MnFeB2 [Pmn21] by r2SCAN → ω_p 4.04 eV, r.m.s. Fermi speed 3.51 ×10⁵ m/s, interconnect figure of merit ρλ 11.7 ×10⁻¹⁶ Ω m², lowest Drude plasma frequency 3.23 eV, plasma frequency along the direction where it is highest 5.09 eV, ρ × λ (best axis) 7.74 ×10⁻¹⁶ Ω m²
Mg7In3 [C2/m] by r2SCAN → ω_p 6.74 eV, r.m.s. Fermi speed 10.0 ×10⁵ m/s, interconnect figure of merit ρλ 11.4 ×10⁻¹⁶ Ω m², lowest Drude plasma frequency 6.53 eV, plasma frequency along the direction where it is highest 6.98 eV, ρ × λ (best axis) 10.8 ×10⁻¹⁶ Ω m²